Calculated properties

Crystal, Symmetry, System, Method, Remark, Result
ordered Cd0.5Zn0.5SiP2, I-4, -, hybrid DFT (HSE06), -, calculated widest gap near the Fermi level 2.148 eV; calculated gap between filled and empty levels 2.148 eV
BaGe2LaRu2, P4mm, "Ni replacing Ru, 1-in-8 replacement", MACE-MPA-0 (machine-learned potential), -, substitution energy 0.26 eV
MnFe4Pt2Ni3, P4mm, "Cu substituting for Ni (site 3 of 3), 6.67% Cu", DFT (r2SCAN), -, density of states within about 0.4 eV of the Fermi level 0.653 states/eV per atom; spin polarisation near the Fermi level -57.79 %; net spin moment of the cell 94.45 μB; largest spin moment on one atom 3.718 μB
MnFe5Ni6, C2/m, -, PET-OMat-S (machine-learned potential), -, lowest optical phonon at the zone centre (negative if imaginary) 119.2 cm⁻¹
ordered CuAl0.5Ga0.5O2, Imm2, -, hybrid DFT (HSE06), doubtful: it includes the strain energy of another functional's geometry, energy of mixing from CuAlO2 and CuGaO2 in the P63/mmc structure 8.250 meV/atom
L12 TiAl3, Pm-3m, "(111) surface, 9.1 Å film", DFT (r2SCAN), -, mean distance to the nearest neighbour 2.726 Å; distance between the film's outermost nuclei 7.198 Å; shortest distance between two atoms 2.676 Å
Al3CuY2(10-10) surface, P6_3/mmc, d_slab = 9.5 Å, r2SCAN+D3(BJ)-ATM, -, surface energy 1.48 J/m2
Al2BiP, I-42d, "O replacing P, 1-in-8 replacement", DFT (r2SCAN), -, calculated widest gap near the Fermi level 0.374 eV; calculated gap between filled and empty levels 0.000 eV
Mo2Nb3W3(0 1 0) surface, Immm, d_slab = 9.0 Å, r2SCAN+D3(BJ)-ATM, -, work function 4.60 eV
Al2As3In4P3, Pmm2, "neutral In vacancy (site 4 of 4), 24 atoms per supercell, pure elements as reference", r2SCAN+D3(BJ), -, defect formation energy 3.22 eV
MgCu3Zn2, P63/mmc, "(10-10) surface, 7.2 Å film", DFT (r2SCAN), -, mean distance to the nearest neighbour 2.473 Å; distance between the film's outermost nuclei 5.798 Å; shortest distance between two atoms 2.406 Å
ordered InTe0.25S0.75, Pm, -, DFT-PBEsol, -, bulk modulus 33 GPa
Na5LiAs2, C2/m, -, DFT-PBEsol, -, density of states within about 0.4 eV of the Fermi level 0.171 states/eV per atom
Ni3CuAl4, Pmmm, "Zn substituting for Al (next to 8 Ni), 1 in 16", DFT (r2SCAN), -, lattice constant a 2.901 Å; lattice constant b 4.065 Å; lattice constant c 8.135 Å; mean distance from the doped site to its 8 nearest neighbours 2.531 Å; change in volume per atom -0.062 %
Ca4PSn, P4/mmm, -, hybrid DFT (HSE06), -, density of states within about 0.2 eV of the Fermi level 0.353 states/eV per atom
YTiCu5Pd, Pmm2, -, DFT (LDA), doubtful: it includes the strain energy of another functional's geometry, energy of formation -0.21 eV/atom